compound, symmetry, method, V/N [A^3/atom]
cubic Eu6Pd6P17, I-43m, PBE+U, 20.1